crystal  symmetry  system  method  remark  result
Ta6NiAs2  P-62m  -  HISS  -  DOS within ~0.2 eV of EF 0.549 states/eV per atom
Nb2Ru3Mo4  P-3m1  -  PBEsol  -  cell volume per atom 15.2 A^3/atom
tetragonal AsBa2H  P4/nmm  -  evGW0@r²SCAN  -  calculated minimum vertical band gap 1.362 eV
tetragonal O6Pb3Sc2  I4/mmm  -  WC  -  cell volume per atom 15.3 A^3/atom
LiFeBr2I2  C2  +1.5% biaxial strain in the (001) plane  r2SCAN  -  cell volume per atom 36.9 A^3/atom
tetragonal GaIn2P3  P-4m2  -  vdW-DF3-opt2  -  formation energy from the elements -0.24 eV per atom
ludlockite As10Fe4O22Pb  -  -  r2SCAN  not the ground state  maximum atom-resolved spin moment 4.084 μ_B
orthorhombic CoNiPd  Imm2  under biaxial strain of +1.6% in the (001) plane  SOGGA  -  net magnetization 0.94 μB per atom